DFT results

Calculations on cubic CdO (space group Fm3̄m) (-4.5% [001] uniaxial strain) with vdW-DF3-opt2 yield a density of states within about 0.2 eV of the Fermi energy of 0.145 states/eV per atom, an E(ε) − E(0) of 13.24 meV/atom and a uniaxial normal stress (compression negative) of -7.397 GPa. With PET-OMat-S (machine-learned potential), we obtain for tetragonal In₂GeS₄ (space group I4̄m2) a cell volume per atom of 22.3 Å^3/atom.